DFT results

Compound & System & Theory & Remark & Result \\
\hline
luzonite AlAs4Ga3 & point defect Zn_Al, alloy with ordered site occupancies & HSE06 + a hydrogenic model with r2SCAN's band mass & not checked against measurements & acceptor level (0/1−) above Ev 0.04 eV; acceptor level (0/1−) below Ec 1.63 eV \\
cubic diamond (carbon) & point defect Be_C & G0W0@r2SCAN + r2SCAN relaxation energies & an unsure finite-size correction; the host's gap may be too narrow; not converged with the cell's size; not checked against measurements & double acceptor level (1−/2−) above Ev 2.45 eV \\